| compound | case | functional | remark | Q_Bader of N (ground state) [e] | Bader atomic charge q(N) in the core-hole final state, hole charge counted [e] | Bader electrons gained by the adsorbate upon core-hole creation (overestimates the charge transfer) | CLS_max − CLS_min for N 1s over like atoms (initial state) [eV] |
|---|---|---|---|---|---|---|---|
| Si(100)-(2×1), with one F on each dimer atom | N atom (in C6H18N3Ti; bonded to 2 C and Ti; one of 3 alike) of reacted Ti(NMe2)4 (split into C6H18FN3Ti (with F from the slab, with no bond to the surface) and C2H6N (on Si)), coverage 0.85 per nm² | r²SCAN on r²SCAN+rVV10 geometries | other products may be lower | -1.23 | -1.17 | 0.13 | 0.12 |